Computed values

When the reaction OH(surface) + 1/2 Cl2(g) → Cl(surface) + 1/2 O2(g) + 1/2 H2(g) on α-cristobalite SiO2(101) featuring 4.9 non-geminal silanols per nm², after Cl-for-OH exchange of 2.5 per nm² (1.63 nm² cell) is calculated with RPBE//r2SCAN+rVV10 (remark: not checked against measurements), the mean reaction energy (from zero up to this coverage) is 1.60 eV.